formula & space group & case & method & result \\
\hline
AlSeO4F & P-1 & neutral Al on the Se site, 28-atom cell & r2SCAN & mean outward shift of the defect site's first shell of neighbours 0.069 Å; largest shift of a host atom 0.255 Å \\
tetragonal cesium perrhenate(001) surface & I41/amd & 7.3 Å film & r2SCAN & mean distance to the nearest neighbour 1.959 Å; distance between the film's outermost nuclei 5.509 Å; shortest distance between two atoms 1.738 Å \\
kesterite ZnCu2GeTe4 & - & Cd atom occupying a Zn lattice site, 1 in 4 & HSE06 & computed gap between filled and empty levels 0.693 eV \\
La2Sr & - & slab cut parallel to the (110) plane, about 8 Å thick, with Ba for the outermost Sr & HSE06 & work function 2.47 eV \\